Compound; Symmetry; Case; Theory; Remark; Electron affinity [eV]
Cs2InBiI6; R-3; (10-10) surface, 5.1 Å film; BEEF-vdW; -; 4.13
(11-20)-oriented rhombohedral CdPb₂SnTe₄ surface; #160; d_slab = 11.2 Å; r2SCAN meta-GGA; -; 3.99
(010)-oriented monoclinic Cs₂Se₄SrZn₂ surface; #12; d_slab = 8.4 Å; DFT (PBEsol); -; 2.63
(010)-oriented orthorhombic Al₄CO₄ surface; #36; d_slab = 8.6 Å; optB88-vdW; -; 5.21
SbSeCl; -; sheet; HSE06 hybrid DFT; doubtful; 4.38
MoS₄Te₂W₂; -; neutral Mo on the Te site (next to 1 Mo and 2 W) in a sheet, 27 atoms per supercell; DFT-LDA; doubtful; 3.81
Ga₄In₂S₃Te₃; -; ultrathin sheet; DFT-LDA; doubtful; 4.53
WVO4; Pbcn; (010) surface, 11.0 Å film; HSE06 hybrid DFT; not the ground state; 4.72